DFT results

Task: estimate the r²SCAN result for ordered TiMo$_{0.5}$W$_{0.5}$Co$_{3}$Pt$_{3}$ (I$\bar{4}$2m) (remark: doubtful: it includes the strain energy of another functional's geometry).
Answer: ΔH$_{mix}$ relative to TiMoCo$_{3}$Pt$_{3}$ (P$\bar{4}$m2) and TiWCo$_{3}$Pt$_{3}$ (P$\bar{4}$m2) -0.379 meV atom⁻¹